Simulation summary

AlN3ScY (P3m1), -2% (0001) biaxial strain by PBEsol → perpendicular strain ε⊥ along the (0001) normal 0.909 %
rhombohedral Sb (R-3m), -1% biaxial strain in the (0001) plane by PBEsol → perpendicular strain ε⊥ along the (0001) normal 1.081 %
wurtzite InN (P63mc), +4.5% biaxial strain in the (0001) plane by PBEsol → perpendicular strain ε⊥ along the (0001) normal -3.861 %
AlNTi2 (P6_3/mmc), -1.2% (0001) biaxial strain by PBEsol → perpendicular strain ε⊥ along the (0001) normal 0.766 %
InAlN2 (R-3m), +1% biaxial strain in the (0001) plane by PBEsol → perpendicular strain ε⊥ along the (0001) normal -0.397 %
GaTi2 (P6_3/mmc), -1.5% (0001) biaxial strain by PBEsol → perpendicular strain ε⊥ along the (0001) normal 0.862 %
alpha-aluminum trifluoride (R-3c), -1.5% (0001) biaxial strain by PBEsol → perpendicular strain ε⊥ along the (0001) normal 0.532 %
InGaN2 (R-3m), -2% biaxial strain in the (0001) plane by PBEsol → perpendicular strain ε⊥ along the (0001) normal 0.949 %
α-zirconium (P6_3/mmc), -1% (0001) biaxial strain by PBEsol → perpendicular strain ε⊥ along the (0001) normal 0.904 %
GaBAs2 (R3m), -2.25% biaxial strain in the (0001) plane by r2SCAN → perpendicular strain ε⊥ along the (0001) normal 0.791 %
rhombohedral sodium azide, -0.8% (0001) biaxial strain by r2SCAN → perpendicular strain ε⊥ along the (0001) normal 0.334 %
AlN2Sc (R-3m), +1.6% (0001) biaxial strain by PBEsol → perpendicular strain ε⊥ along the (0001) normal -0.595 %